Simulation summary

* In2GaAs3(100) surface in I-4m2, 8.4 Å thick film: HSE03 electron affinity 3.8 eV